## lithium aluminum disulfide (R3m, no. 160)
LAK results
volume: 19.9 Å³ per atom

## AgAuSe (Fddd, no. 70)
PET-OMAD-S (machine-learned potential) results
lowest optical phonon at the zone centre (negative if imaginary): -39.64 cm⁻¹

## La2Sb (I4/mmm)
DFT-PBEsol results
density of states within about 0.2 eV of the Fermi level: 1.331 states/eV per atom
shear modulus (Hill average): 31.06 GPa
Young's modulus (Hill average): 78.89 GPa
elastic constant C11: 87.81 GPa
elastic constant C12: 39.19 GPa
elastic constant C13: 36.89 GPa

## Ge3Si (P3m1), +2.4% uniaxial strain along [11-20]
GFN1-xTB (tight binding) results
volume: 23.9 Å³ per atom

## strontium hafnium sulfide (P4mm, no. 99)
AM05 results
remark: doubtful
hole mass (harmonic mean over directions): 0.775 m_e

## Rb3LiMnO4 (C2/c, no. 15)
PBE+U results
formation energy: -1.67 eV per atom

## HfZr3S8 (R-3m)
DFT-PBEsol results
volume: 18.4 Å³ per atom

## Ge5Si3 (Pmm2), +1.5% uniaxial strain along [100]
MACE-MPA-0 (machine-learned potential) results
volume: 22.2 Å³ per atom

## BaPbZr2O6 (Pmm2, no. 25), under uniaxial strain of +1.5% in the [001] direction
MACE-MPA-0 (machine-learned potential) results
volume: 15.4 Å³ per atom

## Ta2VRu3Si3 (Amm2, no. 38), at the lattice parameters of Zr2VRu3Si3
SCAN results
net magnetic moment: 0.25 μB per atom

## Ti2NbVO8 (Cm, no. 8)
DFT (r2SCAN) results
remark: doubtful: it includes the strain energy of another functional's geometry
formation energy: -2.98 eV per atom

## BaPbHfZrO6 (Pmmm, no. 47)
DFT-PBEsol results
volume: 14.3 Å³ per atom

## BiSc2Ga3N6 (P3m1, no. 156)
DFT-PBEsol results
volume: 11.1 Å³ per atom

## Sc3InB (Pm-3m, no. 221), at the lattice parameters of Sc3InN
DFT (LDA) results
density of states within about 0.2 eV of the Fermi level: 0.939 states/eV per atom

## HgZnS2 (P63mc, no. 186)
DFT-PBEsol results
mean electron effective mass: 0.06 electron masses

## CrMoO6 (Pm, no. 6)
LDA+U results
remark: doubtful
hole mass (harmonic mean over directions): 1.555 m_e

## MoSeTe, sheet, strained +2.4% along both in-plane axes
MACE-MPA-0 (machine-learned potential) results
remark: without LO-TO splitting
highest zone-center phonon frequency: 292 cm⁻¹

## Sc2O2Se (I4/mmm)
MACE-MPA-0 (machine-learned potential) results
bulk modulus: 85 GPa

## Hf2ZrTiO8 (C222, no. 21), (001) in-plane biaxial strain of +0.5%
DFT (r2SCAN) results
remark: without LO-TO splitting
highest zone-center phonon frequency: 833 cm⁻¹

## GST124, sheet
revPBE results
remark: doubtful
electron affinity: 4.21 eV

## SiWO5 (Pm, no. 6), (001) in-plane biaxial strain of +0.5%
DFT-PBE results
remark: doubtful
hole mass (harmonic mean over directions): 3.664 m_e

## cubic distrontium silicide
DFT-PBE results
Poisson's ratio (Hill average): 0.246
longitudinal speed of sound in a polycrystal: 4.167 km/s
transverse speed of sound in a polycrystal: 2.419 km/s
elastic Debye temperature: 239.7 K

## Ga5AlSb6 (P3m1, no. 156), (11-20) in-plane biaxial strain of +0.75%
PET-OMAD-S+D3(BJ) (machine-learned potential) results
volume: 27.9 Å³ per atom

## K3NbO8 (I-42m, no. 121)
DFT-PBE results
remark: doubtful
hole mass (harmonic mean over directions): 4.192 m_e